DFT results

clean Ge(001)-(2×1), reaction InCH3(g) → InCH3* (adsorption of a growth species), periodic surface cell, 2.56 nm² | HSE06-D3(BJ)//r²SCAN+rVV10 (remark: not checked against measurements) | energy change on adsorption ΔE: -2.06 eV
S adsorbed on Ti(0001), sulfur coverage of 1.9 nm⁻², most stable position | BEEF-vdW on rescaled rev-vdW-DF2 geometries (remark: the same calculation in rev-vdW-DF2 missed its lab check on pure metals; magnetic, but relaxed without spin) | adsorption energy of S relative to H$_{2}$S(g) − H$_{2}$(g) (negative = exothermic): -3.32 eV